Crystal & Symmetry & Functional & Result \\
\hline
α-diarsenic triselenide & - & r²SCAN+rVV10 & largest principal value of the r2SCAN BTE lattice thermal conductivity tensor at 300 K 3.29 W/m-K \\
ZnMoTi2 & Fm-3m, cubic & r2SCAN meta-GGA & mass density 6.89 g/cm3; energy relative to competing phases 38 meV atom⁻¹; cohesion energy 4.28 eV per atom; Fermi-level density of states 1.00 per eV per atom \\
Ti8C3N5 & R-3m & r2SCAN meta-GGA & volume per atom 10 Å^3/atom \\
Al2MgTe4 & I-4, tetragonal & HSEsol & net magnetization 0.0 μB per atom \\